Computed values

At the HSE06 level, orthorhombic In2Cu8PdNi [No. 71] shows a calculated band gap of 0.0 eV. According to PBEsol, Ta9SnPb2 [C2/m] has a density of states within about 0.4 eV of the Fermi level of 0.649 states/eV per atom, a highest zone-centre vibration of the computed cell of 210.4 cm⁻¹ and an energy of mixing from Ta3Sn and Ta3Pb in the P4/mmm structure of -2.342 meV/atom. At the DD-RSH-CAM level, cubic calcium fluoride [No. 225] shows a calculated band gap of 13.6 eV. As measured, CaF2 (Fm-3m) has a band gap of 12.11 eV (fluorite, 298 K). According to GFN1-xTB (tight binding), rhombohedral Ti2Se3 [No. 167] (+1% (0001) biaxial strain) has a lowest optical phonon at the zone centre (negative if imaginary) of 94.30 cm⁻¹. According to PET-MAD-S 1.6 (machine-learned potential), monoclinic AgBSe2 [No. 9] (remark: without LO-TO splitting) has a highest zone-center phonon frequency of 813 cm-1. At the r2SCAN+SOC level, orthorhombic Ru3CoY2P4 [No. 21] (+1% (001) biaxial strain) shows a calculated band gap of 0.0 eV. At the PBEsol level, monoclinic HgZnCd4Se6 [No. 8] shows a bulk modulus of 53 GPa. At the PET-OMat-S (machine-learned potential) level, orthorhombic V2NbSi6 [No. 21] (remark: without LO-TO splitting) shows a highest zone-center phonon frequency of 423 cm-1.